Calculated properties

TiRuCoCu (Pmmm) was studied in PBEsol, where its magnetic moment per atom equals 0.33 μB per atom. CoRhAl (P3m1) was studied in LDA, where its magnetic moment per atom equals 0.54 μB per atom. Within r²SCAN, NdBiTe (P4/nmm) is found to have a magnetic moment per atom of 1.01 μB per atom. chromium sulfide chloride (CrSCl) (P3m1) (at 2 GPa) was studied in r2SCAN+rVV10, where its magnetic moment per atom equals 1.00 μB per atom.